Within r2SCAN+rVV10 with HSE06 band edges, F replacing Te in BaSc2Te4 [Pnma] (site 4c at 0.09 0.25 0.57) is found to have a trap level E_t − E_v (+1/0) of 1.02 eV and a trap depth E_c − E_t (+1/0) of 0.02 eV.
Within DD-RSH-CAM, Cu vacancy in Dy3CuGeSe7 [P63] (remark: further charges may be stable; 4f levels left out) is found to have a trap level E_t − E_v (+1/0) of 0.39 eV, a trap depth E_c − E_t (+1/0) of 1.89 eV, a trap level E_t − E_v (0/−1) of 0.39 eV and a trap depth E_c − E_t (0/−1) of 1.89 eV.
Within DD-RSH-CAM, the H interstitial in X2 phase yttrium monosilicate is found to have a trap level E_t − E_v (+1/−1) of 5.57 eV and a trap depth E_c − E_t (+1/−1) of 2.67 eV.
A P–vacancy defect pair (P(Si)–V(Si)) in beta-silicon nitride [P63/m] was studied in r2SCAN (remark: the host may rearrange around P_Si–v_Si(-2); P_Si–v_Si can rearrange into a lower defect), where its trap level E_t − E_v (−2/−3) equals 2.24 eV.
Within r2SCAN with HSE06 band edges, Sn vacancy in ZnIn2SnP4 [I-42m] is found to have a trap level E_t − E_v (+2/0) of 0.38 eV and a trap depth E_c − E_t (+2/0) of 1.08 eV.
Within HSE06, Mn replacing Si in sinoite (disilicon dinitride oxide) (remark: further charges may be stable) is found to have a trap level E_t − E_v (+1/0) of 0.97 eV, a trap depth E_c − E_t (+1/0) of 5.62 eV, a trap level E_t − E_v (0/−1) of 2.10 eV, a trap depth E_c − E_t (0/−1) of 4.49 eV, a trap level E_t − E_v (−1/−2) of 3.78 eV and a trap depth E_c − E_t (−1/−2) of 2.80 eV.
Within HSE06, an O self-interstitial in alpha-vanadia (remark: further charges may be stable) is found to have a trap level E_t − E_v (0/−2) of 2.82 eV and a trap depth E_c − E_t (0/−2) of 0.45 eV.
Within r2SCAN with HSE06 band edges, the H interstitial in BaAgP3O9 [P212121] is found to have a trap level E_t − E_v (+1/−1) of 3.09 eV and a trap depth E_c − E_t (+1/−1) of 2.03 eV.
Ni on Si's site in Ba2Si5N8 [Pmn21] (site 4b at 0.25 0.66 0.19) was studied in r2SCAN with HSE06 band edges (remark: further charges may be stable), where its trap level E_t − E_v (0/−1) equals 0.97 eV, its trap depth E_c − E_t (0/−1) equals 3.16 eV, its trap level E_t − E_v (−1/−2) equals 2.39 eV, its trap depth E_c − E_t (−1/−2) equals 1.74 eV, its trap level E_t − E_v (−2/−3) equals 4.01 eV and its trap depth E_c − E_t (−2/−3) equals 0.12 eV.
Vanadium replacing Zn in CdZnGe2P4 [I-4] was studied in HSE06, where its trap level E_t − E_v (+1/0) equals 0.78 eV and its trap depth E_c − E_t (+1/0) equals 1.06 eV.
Ho on Ti's site in TiAs2O7 [C2/c] was studied in r2SCAN with HSE06 band edges (remark: further charges may be stable; 4f levels left out), where its trap level E_t − E_v (0/−1) equals 1.16 eV and its trap depth E_c − E_t (0/−1) equals 3.42 eV.
Within HSE06, Cl on O's site in CaPdP2O7 [Imma] (site 16j at 0.22 0.14 0.44) is found to have a trap level E_t − E_v (+1/0) of 0.96 eV and a trap depth E_c − E_t (+1/0) of 1.42 eV.